According to r2SCAN+SOC, Na3Ir3SeS5 [No. 8] has an E_mix (ref. NaIrS2 and NaIrSe2, both R-3m) of 6.161 meV atom⁻¹.